Computed values

We ran PBEsol (partly with r2SCAN force constants) + T-matrix and Boltzmann transport on As on Ga's site in wurtzite GaN (space group P63mc) (neutral, 1e20 defects/cm³, 300 K, relaxation-time approximation) (remark: the same calculation in r2SCAN missed its lab check) and found that its frequency at which the cumulative κ$_{L}$ reaches 50% of its total is 2.0 THz and its MFP below which phonons contribute 50% of the lattice thermal conductivity is 690 nm.

When an extra Mo atom in amorphous HfAl2O5 (charge +3, Fermi level at mid-gap, mean over cells' lowest sites) is calculated with HSE06 on r2SCAN geometries (remark: not checked against measurements; a learned potential made the glass; the glass settled further in some cells), the E$_{sol}$ (ref. free Mo atom) is -3.96 eV.